First-principles data

| crystal | space group | method | remark | result | experiment |
|---|---|---|---|---|---|
| Pm-3n trichromium silicide (110) on top of Fm-3m copper (111), fit 2 | - | r2SCAN+rVV10 | - | W_sep 3.94 J m-2; minimum interfacial distance 2.30 Å; contact potential difference Φ(Cr3Si) − Φ(Cu) -0.696 eV | - |
| film of Pnma Sr2Sn (001) on Fm-3m xenon (100) | - | r2SCAN+rVV10 with HSE06 band edges | - | hole barrier from Sr2Sn into Xe 5.80 eV; electron barrier from Xe into Sr2Sn -0.640 eV | - |
| film of Fm-3m barium sulfide (100) on R-3m barium hexafluorotitanate (10-10) | - | r2SCAN+rVV10 with HSE06 band edges | - | hole barrier from BaS into BaTiF6 5.32 eV; electron barrier from BaTiF6 into BaS 1.75 eV | - |
| P42/mnm magnesium hydride (100) on top of P42/mnm tin dioxide (110) | - | r2SCAN+rVV10 | - | W_sep 1.67 J m-2; minimum interfacial distance 1.77 Å; interface dipole potential -0.672 eV | - |
| film of Fd-3m silicon (100) on F-43m gallium antimonide (100) | - | r2SCAN+rVV10 with HSE06 band edges | - | hole barrier from Si into GaSb -0.392 eV; electron barrier from GaSb into Si 0.110 eV | the interface of Si with GaSb: valence band offset 0.05 eV (Si's edge is the higher, (110) face, amorphous Si on GaSb(110), staggered gaps, photoemission), conduction band offset 0.49 eV (in size, (110) face, amorphous Si on GaSb(110), staggered gaps, photoemission) |
| R-3 calcium stannate (01-12) on top of I41/amd gadolinium vanadate (110) | - | r2SCAN+rVV10 | - | W_sep 0.941 J m-2; minimum interfacial distance 2.10 Å; interface dipole potential -1.58 eV | - |
| P63/mmc rhenium (0001) on top of P6/mmm yttrium diboride (10-11) | - | r2SCAN+rVV10 | - | W_sep 3.94 J m-2; minimum interfacial distance 2.18 Å; contact potential difference Φ(Re) − Φ(YB2) 1.77 eV | - |
| Fm-3m iridium (110) on top of I4/mcm dicobalt boride (101) | - | r2SCAN+rVV10 | - | W_sep 5.54 J m-2; minimum interfacial distance 2.06 Å; contact potential difference Φ(Ir) − Φ(Co2B) 0.491 eV | - |
| Pm-3m rubidium auride oxide (100) on top of I41/amd titanium dioxide (112) | - | r2SCAN+rVV10 | - | W_sep 1.59 J m-2; minimum interfacial distance 1.71 Å; interface dipole potential -3.16 eV | - |
| P4/mmm titanium aluminide (101) on top of P63/mmc zirconium (0001) | - | r2SCAN+rVV10 | - | W_sep 3.65 J m-2; minimum interfacial distance 2.74 Å; contact potential difference Φ(TiAl) − Φ(Zr) 0.0348 eV | - |
| I41/amd Sn(110) on P4/mmm Ba2Nb5O9(001) | - | r2SCAN+rVV10 | - | W_sep 0.992 J m-2; minimum interfacial distance 3.38 Å; contact potential difference Φ(Sn) − Φ(Ba2Nb5O9) 2.44 eV | - |
| P-62m tantalum nitride (10-11) on top of Cmcm Ca3VN3 (100), fit 2 | - | r2SCAN+rVV10 | this method failed a lab check: work of separation | W_sep 1.73 J m-2 | - |
| I41/amd YSi2(001) on Fm-3m Ir(100), fit 2 | - | r2SCAN+rVV10 | - | W_sep 6.51 J m-2; minimum interfacial distance 2.32 Å; contact potential difference Φ(YSi2) − Φ(Ir) -1.16 eV | - |
| zirconium tin carbide MAX phase | P63/mmc | r2SCAN meta-GGA | - | mean atomic volume 18.1 Å³/atom | - |
| film of R-3 ZnPdF6 (0001) on P63/mmc silver cobalt oxide (0001) | - | r2SCAN+rVV10 with HSE06 band edges | - | hole barrier from ZnPdF6 into AgCoO2 -1.89 eV; electron barrier from AgCoO2 into ZnPdF6 -0.780 eV | - |
| Pm-3m ErMg(110) on F-43m SiGe(110) | - | r2SCAN+rVV10 | this method failed a lab check: work of separation | W_sep 2.88 J m-2 | - |
| P63/mmc vanadium aluminum carbide (0001) on top of P63/mmc AuSn (0001) | - | r2SCAN+rVV10 | - | W_sep 3.14 J m-2; minimum interfacial distance 2.59 Å; contact potential difference Φ(V2AlC) − Φ(AuSn) 0.470 eV | - |
| R-3m boron subarsenide (10-11) on top of Fd-3m carbon (110) | - | r2SCAN+rVV10 | - | minimum interfacial distance 1.66 Å | - |
| WTeS/MoTeSe vdW heterojunction | - | r2SCAN+rVV10 with HSE06 band edges | this method failed a lab check: barrier for holes | hole barrier from MoTeSe into WTeS 0.236 eV | - |
| I4/mmm bismuth oxyselenide (112) on top of R-3m yttrium oxyfluoride (0001), fit 2 | - | r2SCAN+rVV10 | - | W_sep 0.392 J m-2; minimum interfacial distance 2.53 Å; interface dipole potential 0.0816 eV | - |
| Cmcm tantalum monoboride (111)/Ia-3 gadolinium oxide (110) | - | r2SCAN+rVV10 with HSE06 band edges | this method failed a lab check: a barrier's change between two metals on one substrate; 4f levels left out | electron Schottky barrier 1.37 eV; hole Schottky barrier 4.02 eV | - |
| Im-3m sodium (110) on top of R-3c LaCuO3 (01-12) | - | r2SCAN+rVV10 | - | W_sep 4.03 J m-2; minimum interfacial distance 2.16 Å; contact potential difference Φ(Na) − Φ(LaCuO3) -3.44 eV | - |
| Ga0.0625Al0.9375As–In0.25Ga0.75As0.75P0.25 heterointerface, (001) orientation, at the in-plane lattice constant of GaAs | - | HSE06+SOC | - | electron barrier from Ga0.0625Al0.9375As into In0.25Ga0.75As0.75P0.25 -0.214 eV; hole barrier from Ga0.0625Al0.9375As into In0.25Ga0.75As0.75P0.25 -0.526 eV; calculated energy gap of Ga0.0625Al0.9375As 1.97 eV; calculated energy gap of In0.25Ga0.75As0.75P0.25 1.23 eV | - |
| Fm-3m sodium chloride (100) on top of F-43m gallium antimonide (100) | - | r2SCAN+rVV10 | - | W_sep 0.218 J m-2; minimum interfacial distance 2.65 Å; interface dipole potential -0.562 eV | - |
| lithium phosphate (110) (lithiophosphate structure)–tin (100) interface | - | r2SCAN+rVV10 | - | interface spacing 2.85 Å | - |
| Fm-3m silver (110) on top of Fdd2 silver(III) oxide (010) | - | r2SCAN+rVV10 | - | minimum interfacial distance 2.05 Å; interface dipole potential -2.15 eV | - |
| Pm-3m scandium trialuminide (111) on top of R-3 magnesium titanate (0001) | - | r2SCAN+rVV10 | - | minimum interfacial distance 1.87 Å; interface dipole potential 1.90 eV | - |
| film of P-3m1 erbium oxyselenide (01-11) on P42/mnm titanium dioxide (100) | - | r2SCAN+rVV10 with HSE06 band edges | 4f levels left out | hole barrier from Er2O2Se into TiO2 2.64 eV; electron barrier from TiO2 into Er2O2Se 2.24 eV | - |
| Fd-3m LaPt2 (110) on top of Pnma calcium zirconate (100) | - | r2SCAN+rVV10 | this method failed a lab check: work of separation | W_sep 1.68 J m-2 | - |
| amorphous hafnium silicate/Hf3Al interface | - | r2SCAN meta-GGA | a learned potential made the glass; this method failed a lab check: effective work function on HfO₂ | effective gate work function φm,eff 3.94 eV | - |
| Fd-3m LiZn (100) on top of Pbam lead zirconate (001) | - | r2SCAN+rVV10 | this method failed a lab check: work of separation | W_sep 1.23 J m-2 | - |
| InS | Pnnm | r2SCAN meta-GGA | - | magnetic moment per atom 0.00 μB per atom | - |